Calculated properties

At the HSE06 level, Rb2CuAuIBr5 (space group Fmm2) shows a ρ of 4.566 g cm⁻³, an average nearest-neighbor distance of 2.721 Å, a unit-cell edge length a of 10.97 Å, a b of 11.44 Å, a lattice constant c of 11.11 Å and a ⟨d_NN⟩ for I of 2.627 Å.
According to r²SCAN, Co3Si2Ge (space group P-3m1) has a ρ of 7.620 g cm⁻³, an average nearest-neighbor distance of 2.393 Å, a unit-cell edge length a of 3.962 Å, a lattice constant c of 4.898 Å, an average distance d_avg from Si to the 8 nearest atoms of 2.430 Å and an average distance d_avg from Ge to the 8 nearest atoms of 2.443 Å.
At the HSE06 level, LaSc3As4Te4 (space group Pm) shows a ρ of 6.314 g cm⁻³, an average nearest-neighbor distance of 2.830 Å, a unit-cell edge length a of 7.375 Å, a b of 3.962 Å, a lattice constant c of 9.755 Å and a conventional-cell β of 90.27 °.
According to r²SCAN, Sc2Nb2Fe2SiGe3 (space group Cm) has a ρ of 6.655 g cm⁻³, an average nearest-neighbor distance of 2.446 Å, a unit-cell edge length a of 9.949 Å, a b of 3.812 Å, a lattice constant c of 9.423 Å and a conventional-cell β of 117.8 °.